Computed values

Within r²SCAN, Si-wadeite (K2Si4O9) is found to have a modulus of rigidity (G) of 64.6 GPa, an E of 160 GPa, a Poisson ratio (ν) of 0.24, a crystal density of 3.08 g/cm3, a B of 97.4 GPa and a universal anisotropic index of 0.52. As measured, K2Si4O9 (amorphous) has a shear modulus of 19.35 GPa and a Young's modulus of 48 GPa. As measured, K2Si4O9 (phase not stated) has a density of 2.335 g/cm³.

Within r²SCAN, TaRhGe (F-43m, No. 216) is found to have a modulus of rigidity (G) of 78.9 GPa, an E of 209 GPa, a Poisson ratio (ν) of 0.33, a crystal density of 11.3 g/cm3, a B of 200 GPa and a universal anisotropic index of 0.45.

Within r²SCAN, Ta3W (Immm, No. 71) is found to have a modulus of rigidity (G) of 79.9 GPa, an E of 215 GPa, a Poisson ratio (ν) of 0.34, a crystal density of 17.3 g/cm3, a B of 227 GPa and a universal anisotropic index of 0.12.

Zr4IrAg (P4/mmm, No. 123) was studied in r²SCAN, where its modulus of rigidity (G) equals 46.7 GPa, its E equals 125 GPa, its Poisson ratio (ν) equals 0.34, its crystal density equals 9.01 g/cm3, its B equals 127 GPa and its universal anisotropic index equals 0.71.

Within r2SCAN+rVV10, Sr3CaLa2Te6 (C2/m, No. 12) is found to have a modulus of rigidity (G) of 25.8 GPa, an E of 64.9 GPa, a Poisson ratio (ν) of 0.26, a crystal density of 5.35 g/cm3, a B of 44.6 GPa and a universal anisotropic index of 1.8.

Mn2Si2O7 (Cmcm, No. 63) was studied in r2SCAN+U, where its modulus of rigidity (G) equals 39.1 GPa, its E equals 103 GPa, its Poisson ratio (ν) equals 0.32, its crystal density equals 3.47 g/cm3, its B equals 86.6 GPa and its universal anisotropic index equals 3.8.

Ru2B3 (P63/mmc, No. 194) was studied in r²SCAN, where its modulus of rigidity (G) equals 190 GPa, its E equals 475 GPa, its Poisson ratio (ν) equals 0.25, its crystal density equals 8.33 g/cm3, its B equals 311 GPa and its universal anisotropic index equals 0.39. In experiments on it, the density is 8.32 g/cm³ (hexagonal, theoretical density from lattice).

Within r2SCAN+U, Cu2NiO3 (Pmmn, No. 59) is found to have a modulus of rigidity (G) of 61.0 GPa, an E of 158 GPa, a Poisson ratio (ν) of 0.29, a crystal density of 6.59 g/cm3, a B of 116 GPa and a universal anisotropic index of 0.95.

Within r2SCAN+rVV10, La3InS6 (Cmc21, No. 36) is found to have a modulus of rigidity (G) of 24.5 GPa, an E of 65.0 GPa, a Poisson ratio (ν) of 0.32, a crystal density of 4.50 g/cm3, a B of 61.4 GPa and a universal anisotropic index of 0.31. In the lab, La3InS6 (La3InS6 type, P21212) shows a density of 5.1 g/cm³ (single crystal, X-ray density).

Within r²SCAN, CdZn3O4 (Pmn21) is found to have a modulus of rigidity (G) of 33.3 GPa, an E of 92.3 GPa, a Poisson ratio (ν) of 0.39, a crystal density of 6.05 g/cm3, a B of 138 GPa and a universal anisotropic index of 0.08.

Within r²SCAN, Ca3(BO3)As (P63/mmc) is found to have a modulus of rigidity (G) of 48.3 GPa, an E of 118 GPa, a Poisson ratio (ν) of 0.22, a crystal density of 3.12 g/cm3, a B of 68.0 GPa and a universal anisotropic index of 0.35.

Y3Cu2Ag3 (P-62m, No. 189) was studied in r²SCAN, where its modulus of rigidity (G) equals 25.7 GPa, its E equals 69.3 GPa, its Poisson ratio (ν) equals 0.35, its crystal density equals 7.07 g/cm3, its B equals 74.9 GPa and its universal anisotropic index equals 0.09.